Calculated properties

| crystal | symmetry | method | energy relative to the P-3m1 structure [meV/atom] |
|---|---|---|---|
| Na₂NiO₂ | Cmc2₁ | SevenNet-l3i5 (machine-learned potential) | -123.9 |